Computed values

ordered Hf0.75Zr0.25N [#221] / SevenNet-0 (machine-learned potential) / cell volume per atom 11.8 Å3/atom
BaSrS3 [#109] / DFT-r2SCAN / cell volume per atom 27.7 Å3/atom